{"formula": "Pt", "sg": "Fm-3m", "case": "free-standing 2.94 nm thick (111) film, 13 atomic layers, 300 K, current along [10-1]", "xc": "DFT (PBEsol)", "remark": "not checked against measurements", "ballistic conductance per unit width [G₀/nm]": 69.3, "ballistic electrical conductance divided by cross-section area [×10¹⁵ S/m²]": 1.83, "ratio of ballistic conductance per cross-sectional area to that of the bulk": 0.855, "CRTA conductivity divided by the bulk value at identical τ": 0.701}